Computed values

## Ag₃InP₂O₈(110) surface in C2/m, monoclinic, AgO (out of AgPO) termination above P (out of AgPO) and 2 O
DFT-r2SCAN results
surface formation energy: 0.83 J m-2

## In₂Ba₂O₅(001) surface in C2/c, monoclinic, a half layer of BaO₂ termination above In, from the bulk band edges
DFT-HSE06 results
IP: 5.78 eV

## polar orthorhombic HfO₂, migration of the Ti interstitial, q = +4
DFT-HSE06 results
remark: this method missed its lab check
migration barrier along [0 0 1]: 2.74 eV

## VSiO₉P₂ in P4/ncc, tetragonal
r²SCAN+U results
minimum P–O interatomic distance: 1.49 Å
minimum V–O interatomic distance: 1.59 Å
minimum Si–O interatomic distance: 1.61 Å